First-principles data

| Crystal | System | Theory | Remark | Result |
|---|---|---|---|---|
| Mn substituting for Ru at the coincidence interface of RuAl(110) with Si-terminated 3C-SiC(111) | most stable site, one solute atom per 1.64 nm², matched at 13:20 surface cells, rotated by 16.1°, SiC strained by 0.8% and -1.3% | DFT (r2SCAN) | an idealized interface, with no sites tried inside the SiC | minimum Mn-Al distance from the solute 2.57 angstrom; minimum Mn-Ru distance from the solute 2.82 angstrom; Bader charge of the Mn solute 0.18 e; Hirshfeld magnetic moment of the manganese solute 3.43 μ_B; Voronoi volume VV of solute Mn 13.7 Å³ |
| manganese substituting for nickel at the coincidence interface of NiAl(110) with body-centered cubic tantalum (110) | most stable site, one solute atom per 0.70 nm², matched at 2:3 surface cells, rotated by 0°, Ta strained by 0.1% and 0.1% | DFT (r2SCAN) | an idealized interface, with no sites tried inside the Ta | minimum Mn-Al distance from the solute 2.54 angstrom; minimum Mn-Ta distance from the solute 2.65 angstrom; minimum Mn-Ni distance from the solute 2.85 angstrom; Bader charge of the Mn solute -0.76 e; Hirshfeld magnetic moment of the manganese solute 2.91 μ_B; Voronoi volume VV of solute Mn 14.0 Å³ |